Computed values

Calculations on Li₂PbSiO₄ (space group I4̄2m, tetragonal) with r²SCAN yield a bulk modulus of 98 GPa.
Calculations on Co4GaGe3 (space group R3) with r2SCAN+DMFT at 600 K with a fixed double counting yield a share of the density of states projected onto magnetic ions at the poorer gap edge in dynamical mean-field theory (0 if there is no gap or a wide band sets it) of 0.00 % and a mean persistent Co moment (DMFT) of 0.25 μ_B.
With AFQMC on cohesion (against r2SCAN), we obtain for Ba2ZnTeO6 (space group Fm-3m) an AFQMC correction to the cohesive energy of -0.03 eV per atom.
Calculations on Fe₇Si₄O₁₆ (space group P2₁/c, monoclinic) with r2SCAN+U yield a density ρ of 4.25 g/cc and an energy relative to the most stable decomposition products of 19 meV atom⁻¹.
Calculations on a (213̄1)-oriented surface of ScMgIn (space group P6̄2m, hexagonal) with r²SCAN yield a surface energy per unit area of 1.12 J/m2.
Calculations on Mn₃Ir (space group P6₃/mmc, hexagonal) with r²SCAN yield a net magnetic moment μ of 1.00 μ_B/atom.
Calculations on a (201)-oriented surface of Sr₂La₂O₅ (space group Cmce, orthorhombic) with r²SCAN yield a surface energy per unit area of 1.02 J/m2.
Calculations on Na₂GaH₅ (space group I4₁/amd, tetragonal) with HSE06 yield a theoretical band gap of 5.01 eV.
With r²SCAN, we obtain for the (110) surface of MgRh2Sb (space group Fm-3m) a WF of 4.24 eV.
Calculations on the (113) surface of Hf3CuSi3 (space group C2/m) with r²SCAN yield a surface energy per unit area of 1.84 J/m2.
With r²SCAN, we obtain for a (001)-oriented surface of PrRuGe (space group P4/nmm, tetragonal) a WF of 2.37 eV.
With r²SCAN, we obtain for Ca2AuN (space group Cmcm) a density ρ of 6.15 g/cc, an energy relative to the most stable decomposition products of -38 meV atom⁻¹, a cohesive energy Ec of 4.01 eV per atom and a DOS at EF of 0.08 per eV per atom.
With r2SCAN+rVV10, we obtain for CuNbF6 (space group R-3) a cell volume per atom of 13.0 A^3/atom.
With G0W0@r2SCAN, before the exciton, we obtain for InGeSe₃ (space group R3̄, rhombohedral) a one-shot GW bandgap before subtracting the exciton binding energy of 1.59 eV.
With derived from the RPA on the spins' coupling (on r2SCAN+U's orbitals), we obtain for CaCoF₅ (space group C2/c, monoclinic) a ΔE_RPA = E(FM) − E(lowest antiparallel order) of 22 meV per magnetic atom.
Calculations on Fe₄Ir (space group I4/m, tetragonal) with r²SCAN yield a cell volume per atom of 12.4 A^3/atom.